Simulation summary

Hf5Se6Te4, Sb substituting for Te (site 3 of 4) in a sheet, 1 in 8 | HSE06 (remark: doubtful) | electron work function 5.51 eV
ordered Cd₀.₄Zn₀.₆S₀.₆Se₀.₄(100) slab in Imm2, No. 44, slab thickness = 7.9 Å | Stillinger-Weber (force field) | E_surf 0.97 J/m²
Cl1 Cs1 O3 U1 in P2₁/m, No. 11 | r²SCAN | relative permittivity εr (electronic contribution, averaged over directions) 3.300 | static refractive index n(0) averaged over directions 1.817
Mg15Bi in P-6m2, In substituting for Mg (site 2 of 5), 1 in 30 | HSE06 | DOS within ~0.4 eV of EF 0.360 states/eV per atom